formula  space group  method  remark  formation energy [eV per atom]
schneiderhöhnite (Fe4As5O13)  -  r2SCAN  not the ground state  -1.42
Y2SnC  P6_3/mmc, #194  r2SCAN+rVV10  doubtful: it includes the strain energy of another functional's geometry  -0.73
GePbC2  P3m1, #156  r2SCAN  -  0.99
Ba2Ti13O22  Cmce, #64  MS0  doubtful: it includes the strain energy of another functional's geometry  -3.18
ZnCu2Al2Se6  P1, #1  TM  doubtful: it includes the strain energy of another functional's geometry  -0.45
CdMg4Se3Te2  Cm  LDA  doubtful: it includes the strain energy of another functional's geometry  -0.95
Au4Sn3Sb  I4/mmm, #139  BEEF-vdW  doubtful: it includes the strain energy of another functional's geometry  -0.06
Cd5HgS5Se  Cm, #8  r2SCAN  -  -0.69